First-principles data

crystal & case & theory & remark & result \\
\hline
amorphous InGaZnO4 of low density (5.53 g/cm³) & O atom (bonded to 2 In and 2 Ga; 2.83 Å from the defect) at an O vacancy holding one H (charge -1; as H on metal; the missing O was bonded to 2 In and 1 Zn; nearest metals In at 2.0 Å, In at 2.1 Å, Zn at 2.7 Å, Zn at 3.5 Å and In at 3.6 Å) & LAK on r2SCAN geometries & such values missed their lab check; a learned potential made the glass; it may ionize in a larger cell; metals trap two of the electrons, and in HSE06 such forms are almost never as stable as charge +1; the sign means little, as η is near 1 & ¹⁷O quadrupolar coupling constant C_Q 2.34 MHz \\
amorphous SiO$_{2}$ film surface with an areal OH density of 4.1/nm² & tetrakis(dimethylamido)titanium adsorbed on a full inhibitor layer of acetic acid (bound by AcOH + OH* → C2H3O2* + H2O; 3.4 per nm²), less one molecule per cell,, 1.45 nm² cell & rev-vdW-DF2//r2SCAN+rVV10 & not checked against measurements; one patch of a glass that a learned potential made; the slab has a lower form & molecular E$_{ads}$, negative for exothermic adsorption -0.71 eV \\